| crystal | symmetry | case | functional | remark | result |
|---|---|---|---|---|---|
| trigonal ordered ZnS0.625Te0.375 | No. 156 | Hg_Zn center (site 6 of 8), 1 in 32 | HSE06 | - | ΔE_sub 1.32 eV |
| monoclinic Nb2W4PtAl | No. 6 | - | HSE06 | doubtful: it includes the strain energy of another functional's geometry | enthalpy of formation -0.13 eV per atom |
| enargite-type Cu3PS4 | - | - | r2SCAN+rVV10 | doubtful: it includes the strain energy of another functional's geometry | enthalpy of formation -0.43 eV per atom |
| orthorhombic ordered Mg0.5Zn0.5O | No. 26 | N_O center (next to 3 Mg and 1 Zn), 1 in 16 | HSE06 | - | calculated E_LUMO − E_HOMO 1.897 eV; net μ_spin per cell 1 μ_B; largest local spin magnetic moment μ_spin 0.640 μ_B |
| tetragonal ZrFe4P2 | No. 136 | V_Fe^0 center, 28-atom cell | PBEsol | - | N(E) within ~0.4 eV of EF 1.014 states/eV per atom; spin polarization near EF -6.96 %; net μ_spin per cell 10.19 μ_B; largest local spin magnetic moment μ_spin 1.455 μ_B |
| triclinic Zr5N2 | No. 2 | O_i^0 center, 28-atom cell | r2SCAN | - | N(E) within ~0.4 eV of EF 0.594 states/eV per atom |
| VInGa3 | R-3m | - | r2SCAN | - | N(E) within ~0.4 eV of EF 0.533 states/eV per atom; spin polarization near EF -26.07 %; largest local spin magnetic moment μ_spin 0.754 μ_B; ΔE_mix vs. Im-3m VGa4 and Im-3m VIn4 10.49 meV per atom |
| monoclinic Ba2HgPSb | No. 11 | (100)-oriented surface, 7.6 Å film | HSE06 | - | calculated band gap Eg 0.92 eV |
| trigonal ZrMo3S5Te3 | No. 156 | S_i^0 center, 36-atom cell, from the pure elements | MACE-MPA-0 (machine-learned potential) | doubtful: it includes the strain energy of another functional's geometry | ΔEf 0.21 eV |
| Ga2Ge2O7 | P21/c | - | r2SCAN+D3(BJ)-ATM | - | electron effective mass m* 0.31 m_0 |
| rhombohedral Al3B2P3As2 | No. 160 | V_Al^0 center (next to 4 P), 70-atom cell | HSE06 | - | calculated E_LUMO − E_HOMO 0.000 eV |
| tetragonal RbAuC2 | No. 123 | (110)-oriented surface, 12.6 Å film | SCAN | - | electron affinity χ 2.73 eV |
| NiSi | Pmmn | (100) surface, 7.4 Å film | r2SCAN | - | specific surface energy 1.66 J/m^2 |
| rhombohedral Ba2LaTaO6 | No. 148 | Y_Ba center, 1 in 8 | PET-OMAD-S+D3(BJ) (machine-learned potential) | - | ΔE_sub -0.52 eV |
| Hf2PdAl3 | P63/mmc | Si substituting for Al, 1 in 18 | r2SCAN | - | N(E) within ~0.4 eV of EF 0.720 states/eV per atom |
| cubic ZrRu3C | No. 221 | Ti_Zr center, 1 in 8 | OFR2 | doubtful: it includes the strain energy of another functional's geometry | ΔE_sub 0.64 eV |